With DFT-r2SCAN, we obtain for FePd5V2 in #55 a volume per atom of 14 Å³/atom.
With DFT-r2SCAN, we obtain for MnNbRuZn in #216 a volume per atom of 15 Å³/atom.
Calculations on MoRuV4 in #123 with DFT-r2SCAN yield a volume per atom of 14 Å³/atom.
Calculations on CrNi7 in #187 with DFT-r2SCAN yield a volume per atom of 11 Å³/atom.
Calculations on CaCl4Eu in #65 with r2SCAN+rVV10 yield a volume per atom of 30 Å³/atom.
Calculations on Fe3IrZr2 in #166 with DFT-r2SCAN yield a volume per atom of 16 Å³/atom.
Calculations on Ba2AuIn in P21/m with DFT-r2SCAN yield a volume per atom of 38 Å³/atom.
Calculations on As4Cu2O16Zn3 in #1 with DFT-r2SCAN yield a volume per atom of 12 Å³/atom.
Calculations on AgCoTi2 in #123 with DFT-r2SCAN yield a volume per atom of 15 Å³/atom.
Calculations on AlAuCa4 in #11 with DFT-r2SCAN yield a volume per atom of 30 Å³/atom.
Calculations on BiBr3Ca3 in #221 with r2SCAN+rVV10 yield a volume per atom of 33 Å³/atom.
With DFT-r2SCAN, we obtain for LuO6SbSr2 in #148 a volume per atom of 14 Å³/atom.